Calculated properties

When B3O6Sb in P2_12_12_1, #19 is calculated with HSE06, the calculated smallest direct gap is 6.17 eV.
When Ca2CuI2O2 in P4/mcc, #124 is calculated with r2SCAN+U+rVV10, the magnetic moment per atom is 0.00 μB/atom.
We ran r²SCAN on Ca15PoS14 in P63/mmc and found that its V/N is 23.8 Å³/atom.
When AlF31Mg7OZn8 in Cmm2, #35 is calculated with r2SCAN+rVV10, the hole self-trapping energy is 1.68 eV and the self-trapped hole (STH) level above Ev is 3.39 eV.
When N10Pb6Zr15 in P-3m1, #164 is calculated with r²SCAN, the enthalpy of formation is -1.32 eV atom⁻¹.
When Al6KN5O2 in P-4m2, #115 is calculated with HSE06, the calculated bandgap energy is 4.90 eV.
We ran r2SCAN+U on Ba2SrLa2Cu2Ti3O15 in Pc and found that its magnetic moment per atom is 0.00 μB/atom.
We ran r2SCAN+rVV10 on MoSe2Tl in P6_3/mmc, #194 and found that its volumetric mass density is 8.51 g/cm³, its formation energy with respect to competing phases is 79 meV per atom, its atomisation energy per atom is 3.96 eV atom⁻¹ and its electronic density of states at the Fermi level N(EF) is 0.45 per eV per atom.
We ran vdW-DF-cx on AsInS3 in Cmc2_1, #36 and found that its calculated bandgap energy is 0.94 eV.
When a (010)-oriented surface of GeSc3Se2 in Immm, #71 is calculated with r²SCAN, the work function is 3.32 eV.
We ran r²SCAN on a (21-30)-oriented surface of Co3LaPt2 in P6/mmm, #191 and found that its work function is 3.41 eV.
We ran HSE06 on monoclinic ScOF in P21/c and found that its calculated smallest direct gap is 6.53 eV.